Computed values

We ran r2SCAN+rVV10//rev-vdW-DF2 on HCOOH adsorbed on O-precovered Mo(110) with 6.2 O atoms per nm² (1.12 nm² of surface per periodic cell) (remark: the same calculation in rev-vdW-DF2 missed its lab check on clean surfaces) and found that its adsorption energy penalty vs. the clean surface (positive = weaker binding) is 0.40 eV.
We ran rev-vdW-DF2 on CHOH adsorbed on Ir(111) precovered with 1.9 acac per nm² (1.61 nm² cell, acac: acetylacetonate) (remark: this method missed its lab check on clean surfaces; the clean surface's cell may differ in width) and found that its adsorption energy penalty vs. the clean surface (positive = weaker binding) is -0.03 eV.
When H-precovered (17.6 atoms/nm²), Si-terminated C54-TiSi2(111) with adsorbed TiI4 (1.36 nm² of surface per periodic cell) is calculated with optB88-vdW//rev-vdW-DF2 (remark: the same calculation in rev-vdW-DF2 missed its lab check on clean surfaces; the surface itself rearranges; it may split as it lands; an adsorbed state may be short-lived; the layer has a lower arrangement that the search missed; the search may have missed a lower arrangement of the layer; may include a further rebuilding of the surface; it binds differently on the clean surface), the adsorption energy penalty vs. the clean surface (positive = weaker binding) is 0.67 eV.
We ran r2SCAN+rVV10//rev-vdW-DF2 on COOH on Rh(111) with 1.3 hfac nm⁻² preadsorbed (1.57 nm² cell, hfac: hexafluoroacetylacetonate) (remark: the same calculation in rev-vdW-DF2 missed its lab check on clean surfaces; the slab's lower magnetic state isn't used; the clean surface's cell may differ in width) and found that its adsorption energy penalty vs. the clean surface (positive = weaker binding) is -0.21 eV.
We ran RPBE//rev-vdW-DF2 on Ru(PhEt)(chd) adsorbed on Ru(10-15) precovered with 5.9 O per nm² (1.69 nm² cell, PhEt: ethylbenzene, chd: 1,3-cyclohexadiene) (remark: the same calculation in rev-vdW-DF2 missed its lab check on clean surfaces; a bond is so stretched that an adsorbate may be little more than its pieces; the layer rearranges into a higher form than its reference, and a lower one may exist; an adsorbate's ring lies on the surface, and has nearly left its metal; an adsorbed state may be short-lived; the search may have missed a lower arrangement of the layer) and found that its adsorption energy penalty vs. the clean surface (positive = weaker binding) is 2.66 eV.
When Al(CH3)3 adsorbed on Al-terminated θ-CuAl2(001) precovered with 2.2 Me-amd per nm² (1.83 nm² cell, Me-amd: N,N'-dimethylacetamidinate) is calculated with rev-vdW-DF2 (remark: this method missed its lab check on clean surfaces; the layer has a lower arrangement that the search missed; the clean surface's cell may differ in width), the adsorption energy penalty vs. the clean surface (positive = weaker binding) is -0.15 eV.
When Co(iPr-amd)2 adsorbed on Si-terminated CoSi2(111) precovered with 2.0 N(CH3)2 per nm² (1.49 nm² cell, iPr-amd: N,N'-diisopropylacetamidinate) is calculated with RPBE//rev-vdW-DF2 (remark: the same calculation in rev-vdW-DF2 missed its lab check on clean surfaces; may be bound too weakly, as this method favours another spin; it binds differently on the clean surface), the adsorption energy penalty vs. the clean surface (positive = weaker binding) is -0.02 eV.
We ran rev-vdW-DF2 on MoO2Cl2 adsorbed on (112)-oriented, Si-terminated tetragonal MoSi2 after prior adsorption of 4.8 Cl atoms/nm² (1.24 nm² of surface per periodic cell) (remark: this method missed its lab check on clean surfaces; the surface itself rearranges; the layer rearranges into a higher form than its reference, and a lower one may exist; an adsorbed state may be short-lived) and found that its adsorption energy penalty vs. the clean surface (positive = weaker binding) is 0.83 eV.
We ran RPBE//rev-vdW-DF2 on Al(CH3CH(CH2)CH3)3 adsorbed on Al-terminated RuAl(100) precovered with 1.9 acac per nm² (1.61 nm² cell, acac: acetylacetonate) (remark: the same calculation in rev-vdW-DF2 missed its lab check on clean surfaces; it binds differently on the clean surface) and found that its adsorption energy penalty vs. the clean surface (positive = weaker binding) is 1.68 eV.
When TaCl5(ads) on Al3Ta(110) (Al-term., 7.2 CH3/nm² preadsorbed) (1.4 nm² of surface per periodic cell) is calculated with r2SCAN+rVV10//rev-vdW-DF2 (remark: the same calculation in rev-vdW-DF2 missed its lab check on clean surfaces; an adsorbed state may be short-lived; the layer has a lower arrangement that the search missed; it binds differently on the clean surface), the adsorption energy penalty vs. the clean surface (positive = weaker binding) is 1.93 eV.
When NiCp(NO) adsorbed on Ni/Si-terminated NiSi(111) precovered with 1.9 (Cp) per nm² (1.54 nm² cell) is calculated with optB88-vdW//rev-vdW-DF2 (remark: the same calculation in rev-vdW-DF2 missed its lab check on clean surfaces; the clean surface's cell may differ in width), the adsorption energy penalty vs. the clean surface (positive = weaker binding) is 0.07 eV.
We ran optB88-vdW//rev-vdW-DF2 on SiH2I2 adsorbed on Si-terminated IrSi(011) (axes b < a < c) precovered with 7.6 Si per nm² (1.57 nm² cell) (remark: the same calculation in rev-vdW-DF2 missed its lab check on clean surfaces; an adsorbed state may be short-lived; it may split as it lands; it binds differently on the clean surface) and found that its adsorption energy penalty vs. the clean surface (positive = weaker binding) is 0.10 eV.
When SiH3SiHSiH3(ads) on NbSi2(10-12) (Si-term., 7.8 CH3O/nm² preadsorbed) (1.53 nm² of surface per periodic cell) is calculated with optB88-vdW//rev-vdW-DF2 (remark: the same calculation in rev-vdW-DF2 missed its lab check on clean surfaces; the surface itself rearranges; the layer rearranges into a higher form than its reference, and a lower one may exist; an adsorbed state may be short-lived), the adsorption energy penalty vs. the clean surface (positive = weaker binding) is 2.14 eV.
When Co(CO)4 adsorbed on the H-precovered (4.4 nm⁻²), Al/Co-terminated CoAl(110) surface (0.91 nm² of surface per periodic cell) is calculated with RPBE//rev-vdW-DF2 (remark: the same calculation in rev-vdW-DF2 missed its lab check on clean surfaces; it may split as it lands; an adsorbed state may be short-lived), the adsorption energy penalty vs. the clean surface (positive = weaker binding) is 0.12 eV.
We ran rev-vdW-DF2 on SiH3N(CH3)2 adsorbed on the Si-terminated TaSi2(10-12) surface precovered with 11.8 Si atoms/nm² (1.53 nm² of surface per periodic cell) (remark: this method missed its lab check on clean surfaces; an adsorbed state may be short-lived; it binds differently on the clean surface) and found that its adsorption energy penalty vs. the clean surface (positive = weaker binding) is 0.58 eV.
We ran rev-vdW-DF2 on Si3H8 adsorbed on Si-terminated MnP-type RhSi(011) (axes b < a < c) precovered with 4.4 CH2CHCH2 per nm² (1.58 nm² of surface per periodic cell) (remark: this method missed its lab check on clean surfaces; an adsorbed state may be short-lived; it may split as it lands; it binds differently on the clean surface) and found that its adsorption energy penalty vs. the clean surface (positive = weaker binding) is 0.67 eV.